{"formula": "Ga₃Sc₂YN₆", "sg": "#5", "case": "biaxial ε∥ = +1.5%, (010) plane", "xc": "PET-OMat-S+D3(BJ) (machine-learned potential)", "volume [Å³/atom]": 11.3}
{"formula": "La₂MgO₄", "sg": "#139", "case": "biaxial ε∥ = +1.6%, (001) plane", "xc": "PET-OMat-S+D3(BJ) (machine-learned potential)", "volume [Å³/atom]": 13.8}
{"formula": "Al₂Ta", "sg": "#225", "xc": "GGA-PBEsol", "ΔHf [eV/atom]": 0.60}
{"formula": "ordered Si₀.₅Ge₀.₂₅Sn₀.₂₅", "sg": "#156", "case": "uniaxially strained by -1.5% along [1-100]", "xc": "GGA-PBEsol", "mean transverse strain ε_trans [%]": 0.419}
{"formula": "Ge5SiN8", "sg": "R-3m", "xc": "PBE0@PBE", "calculated Eg (direct) [eV]": 4.110}
{"formula": "ordered W₀.₂₅Mo₀.₇₅Te₂", "sg": "#44", "case": "-1.5% (010) biaxial strain, out-of-plane dimension fixed", "xc": "DFT-LDA", "remark": "doubtful", "conduction-band effective mass [m_0]": 0.43}
{"formula": "delafossite copper indium oxide", "sg": "#166", "case": "biaxial ε∥ = -1%, (10-10) plane", "xc": "GGA-PBEsol", "remark": "doubtful", "directionally averaged hole effective mass (harmonic mean) [m_0]": 2.682}
{"formula": "AlTa", "sg": "#187", "xc": "r²SCAN", "volume [Å³/atom]": 17.0}
{"formula": "NaLaOS", "sg": "#129", "xc": "GGA-PBE", "ΔHf [eV/atom]": -2.30}
{"formula": "Ba3SnS5", "sg": "I4/mcm", "case": "+3% biaxial strain in the (001) plane", "xc": "GGA-PBEsol", "a-axis length [angstrom]": 8.608, "unit-cell parameter c [angstrom]": 13.98, "theoretical density [g/cm³]": 4.431, "nearest-neighbor distance averaged over all atoms [angstrom]": 2.735, "minimum distance from Sn to its nearest neighbors [angstrom]": 2.363, "longest Sn bond length in the first coordination shell [angstrom]": 2.363}
{"formula": "AuCuSb", "sg": "P4/nmm", "xc": "GGA-PBEsol", "volume [Å³/atom]": 18.5}
{"formula": "OsGe", "sg": "#198", "case": "biaxial ε∥ = +0.8%, (111) plane", "xc": "HSE06@PBE", "calculated Eg (direct) [eV]": 0.836}